Computed values

| Formula | Symmetry | System | Method | Remark | Result |
|---|---|---|---|---|---|
| first transition state in the aqueous cleavage of the Hf-N bond of Hf(NH2)3-NHHf(NH2)3 (a cluster model of a nitrogen-rich nitride of Hf) by H2O2 (keeping its O-O bond) | - | 3 further explicit waters, etchant at 1 mol/L, a path on which the metal first binds the new group; at this point: Hf-O forms | B3LYP-D4/C-PCM | - | modulus of the imaginary frequency ω_i 88 cm-1 |
| cubic Y2O3 | Ia-3, No. 206 | complex of Ge at the Y position and Ge at the Y position, in its lowest form at each charge | HSE06 | not checked against measurements | defect level E(0/-2) − E_v, hydrostatic strain with ΔV/V₀ = -1.5% 4.266 eV; defect level E(0/-2) − E_v, hydrostatic strain with ΔV/V₀ = +1.5% 4.058 eV; thermodynamic transition level 0/-2 above the valence band edge for -2% biaxial strain on (001), in the most stable defect orientation 4.271 eV; (0/-2) charge transition level above the VBM at -1% strain under uniaxial stress along [110], most favorable defect orientation 4.170 eV; (0/-2) charge transition level above the VBM at +1% strain under uniaxial stress along [110], most favorable defect orientation 4.113 eV |
| O3 W1 | P21/c, No. 14 | Re at the W position | HSE06 | spin-orbit coupling matters here, and is left out; not converged with the cell's size; less sure for a partly filled d or f shell; a lower state may be missing; a charge may not be stable; the host's gap is unsure | charge-state transition level (+/0) referenced to the VBM 2.57 eV; charge-state transition level (+/0) under the CBM 0.59 eV; charge-state transition level (0/-) referenced to the VBM 2.68 eV; charge-state transition level (0/-) under the CBM 0.48 eV |
| α-cristobalite SiO2(101) surface with 4.9 single silanol groups/nm² | - | reaction O-W(NtBu)2(NMe2)* + H → O-W(NtBu)2* + HNMe2 (ligand's removal by a hydrogen atom; following O-H* + W(NtBu)2(NMe2)2 → O-W(NtBu)2(NMe2)* + HNMe2; the grafted W is bonded to one O of the surface), 1.63 nm² cell | HSE06-D3(BJ)//r²SCAN+rVV10 | - | calculated thin-slab E_g including surface states prior to reaction 5.09 eV; energy of the slab's highest occupied state with respect to vacuum prior to reaction -6.15 eV; vacuum-aligned lowest empty level of the slab before the surface reaction -1.06 eV; calculated thin-slab band gap including surface states at the transition state 2.36 eV; calculated thin-slab band gap including surface states after the reaction and removal of any gaseous product 3.30 eV; slab HOMO energy vs. vacuum after reaction (any gas-phase product removed) -5.94 eV |
| InGaZnO4 (space group R3m) with 6.25% B substitution on the Zn sublattice (7.7×10²⁰ cm⁻³) | - | crystal with Ga and Zn in separate layers, periodic array of neutral dopants, at the undoped r2SCAN lattice, site symmetry m, no spin-orbit coupling | TASK on r²SCAN geometries | the same calculation in HSE06 missed its lab check; another form is close in energy, and other methods may prefer it | calculated ΔE_g (undoped host, same electron density, jellium background) -0.023 eV; absorption-edge upshift ΔE (undoped host + jellium, same electron concentration n) 0.906 eV; electron optical mass in the jellium-doped pure host at equal carrier density 0.399 m0; unscreened plasma energy E_p of the undoped host with an equal conduction-electron density on a uniform positive background 1.63 eV |
| ordered AlSb0.5As0.5 | P-4m2, No. 115 | O at the As position, an ordered alloy | G₀W₀@r²SCAN + r²SCAN+rVV10 relaxation energies | spin-orbit coupling matters here, and is left out; not converged with the cell's size; not checked against measurements | charge-state transition level (+/-) referenced to the VBM 0.84 eV |
| ordered Ga0.75Al0.25P | P-43m, No. 215 | La at the Al position, an ordered alloy | HSE06 | less sure for a partly filled d or f shell; a charge may not be stable | charge-state transition level (+/0) referenced to the VBM 0.09 eV; charge-state transition level (+/0) under the CBM 2.20 eV |
| one H2O molecule on suspended graphene containing a double vacancy whose 4 edge atoms are replaced by N | - | - | r²SCAN+rVV10 | r2SCAN+rVV10 missed its lab check on the few such cases measured; one such state, which may not be the lowest | dissociative chemisorption energy relative to the free gas molecule -0.213 eV |